Computed values

## Ca+Ti co-substituted rocksalt AlN (cation-site fractions: 4.17% Ca, 4.17% Ti), unstressed, disorder represented by a single Al44Ca2Ti2N48 quasirandom cell
r2SCAN+rVV10 results
effective coordination number of Al: 5.9
mean bond length of Al: 2.030 Å
effective coordination number of Ti: 6.0
mean bond length of Ti: 2.057 Å
effective coordination number of Ca: 6.0
mean bond length of Ca: 2.215 Å

## Al0.67Sc0.33N:Ga (16.7 cat%), layered hexagonal structure with the layers fixed flat, film constrained in plane to the (0001) net of the wurtzite phase, equibiaxial strain -2%, alloy modeled by one Al24Sc16Ga8N48 SQS
r2SCAN+rVV10 results
effective coordination number of Al: 3.2
mean bond length of Al: 1.802 Å
effective coordination number of Sc: 4.0
mean bond length of Sc: 2.010 Å
effective coordination number of Ga: 3.1
mean bond length of Ga: 1.828 Å